Computed values

Within MACE-MPA-0 (machine-learned potential), Al_Ti⁰ (next to 2 Al, 3 As, 6 Pt and 4 Ti) in Ti2Pt2AlAs (Pmn21) (24-site supercell, all Δμ = 0 relative to the elemental phases) is found to have a formation energy of 1.6 eV.
V_O⁰ (site 1 of 2) in MgZnSn2O6 (R3) (40-site supercell, all Δμ = 0 relative to the elemental phases) was studied in PBE+D3 (remark: doubtful: it includes the strain energy of another functional's geometry), where its formation energy equals 3.8 eV.
V_Ge⁰ in rutile germanium dioxide (supercell size: 24 atoms, chemical potential limit: Ge-rich) was studied in PBE+D3(BJ) (remark: doubtful: it includes the strain energy of another functional's geometry), where its formation energy equals 11.4 eV.
Within DFT-PBE, v_Mo⁰ in ScTaMo4 (F-43m) (24-site supercell, all Δμ = 0 relative to the elemental phases) is found to have a formation energy of 2.9 eV.
Within DFT-r2SCAN, v_Th⁰ in thorite (thorium silicate) (36-site supercell, all Δμ = 0 relative to the elemental phases) is found to have a formation energy of 20.1 eV.
Within DFT (LDA), Al_Ga⁰ in GaAlP2 (P-4m2) (32-site supercell, all Δμ = 0 relative to the elemental phases) (remark: doubtful: it includes the strain energy of another functional's geometry) is found to have a formation energy of -0.4 eV.
V_B⁰ (9-fold site) in Ta3B4 (Immm) (supercell size: 35 atoms, chemical potential limit: B-rich) was studied in DFT-PBEsol, where its formation energy equals 1.7 eV.
Within DFT-r2SCAN, Si_Zn⁰ in ilmenite-type zinc metasilicate (R-3) (40-site supercell, all Δμ = 0 relative to the elemental phases) is found to have a formation energy of 3.2 eV.
Within PBEsol+D3(BJ), v_Se⁰ (site 1 of 3) in Al4Se3S (P3m1) (32-site supercell, all Δμ = 0 relative to the elemental phases) is found to have a formation energy of 3.1 eV.
A neutral Si vacancy (site 2 of 4) in CoNiSi4 (P-1) (36-atom cell, from the pure elements) was studied in DFT-r2SCAN (remark: doubtful: it includes the strain energy of another functional's geometry), where its formation energy equals 2.3 eV.
Within PBE+D3, H_i⁰ in InGaAl2Sb4 (Pmm2) (32-site supercell, all Δμ = 0 relative to the elemental phases) is found to have a formation energy of 1.4 eV.
V_Se⁰ in titanium monoselenide (TiSe) (P63/mmc) (supercell size: 36 atoms, chemical potential limit: Ti-rich) was studied in DFT-PBEsol, where its formation energy equals 1.7 eV.